First-principles data

optB88-vdW//r2SCAN+rVV10 gives the reaction [C6H6N]* + Hf(NMe2)4 → NMe2* + [C6H6N]Hf(NMe2)3 (Hf(NMe2)4 = tetrakis(dimethylamido)hafnium) at a full inhibitor layer of aniline (bound by aniline + OH* → C6H6N* + H2O; 4.2 per nm²), less one molecule per cell, on Cu2O(100) with 5.6 bridging OH per nm² (a model of copper's native oxide) (1.43 nm² cell) (remark: not checked against measurements; in the adsorbed product the ligand only bridges to the surface) a ΔE, separated reactants → adsorbed products of 1.15 eV.
TASK on r2SCAN geometries predicts that R3m InGaZnO<sub>4</sub> with 11.1% of the Zn atoms replaced by W (1.4×10²¹ cm⁻³) (non-SOC calculation, crystal with distinct Ga and Zn layers, ordered array of charge-neutral dopants, local symmetry C<sub>s</sub>, undoped lattice constants from r2SCAN) (remark: the same calculation in HSE06 missed its lab check) has an absorption-edge blueshift of the pristine host in the rigid-band approximation (RBA) at equivalent electron doping of 1.798 eV, an optical mass m<sub>opt</sub> of the unperturbed host bands filled to the same electron concentration of 0.639 mₑ and an unscreened Drude plasma frequency of the pure host with equivalent rigid-band electron doping of 2.43 eV.
r2SCAN-D4//ωB97X-D3(BJ) gives the gas-phase dissociative ionization e⁻ + Mo(iPrCp)2H2 → Mo(iPrCp)2H⁺ (rearranged) + H + 2 e⁻ (remark: not checked against measurements; a ground state's spin is unsure) a thermochemical threshold at 0 K of 8.55 eV.
harmonic transition-state theory on optB88-vdW//rev-vdW-DF2 gives the reaction Si(CH3)3* → Si(CH3)2* + CH3* on Ir(111) (remark: the same calculation in rev-vdW-DF2 missed its lab check on barriers) a log10 of the forward rate coefficient in s⁻¹ at 200 °C of 8.6, a log10 of the forward rate coefficient in s⁻¹ at 300 °C of 9.3, a log10 of the forward rate coefficient in s⁻¹ at 400 °C of 9.8 and a log10 of the backward rate constant in site⁻¹ s⁻¹ at 300 °C and unit coverages of 4.7.
r²SCAN gives Pb_i in amorphous Al<sub>2</sub>O<sub>3</sub> (E<sub>F</sub> − E<sub>VBM</sub> = E<sub>g</sub>/2) (remark: not checked against measurements; a learned potential made the glass) a lowest-energy charge state of 2 e.
rev-vdW-DF2 gives HCO* dissociation to CO* + H* on the Al<sub>3</sub>Sc(111) surface exposing both Al and Sc (remark: this method missed its lab check) an activation energy (E<sub>a</sub>) relative to the adsorbed reactant state of 0.90 eV.
HSE06 on r2SCAN geometries gives an H atom (neighbours Zn at 1.58 Å (which has 3 O), In at 1.99 Å (5 O), Zn at 2.23 Å (3 O); nearest O at 2.77 and 2.83 Å; H at 2.15 Å) at an O vacancy holding two H (charge 0; as two H on metals; the missing O was bonded to 1 In and 3 Zn; nearest metals Zn at 1.9 Å, Zn at 2.1 Å, Zn at 2.2 Å, In at 2.3 Å and Zn at 3.0 Å) in a-InZnO (In:Zn = 1:3) (remark: such values missed their lab check, which had only other elements; a learned potential made the glass) a ²H C_Q of 0.069 MHz and an electric field gradient asymmetry parameter of 0.44.
ωB97M-V//r2SCAN+rVV10 gives the reaction Al* + 3 F* + 3 Hacac(g) → Al vacancy + Al(acac)3(g) + 3 HF(g) at a top Al atom (originally bonded to 5 F) on α-AlF<sub>3</sub> (11-20) surface (in-plane supercell area: 1.39 nm2) (remark: r2SCAN+rVV10 missed its lab check on which materials etch) an overall reaction energy per atom removed of 2.72 eV.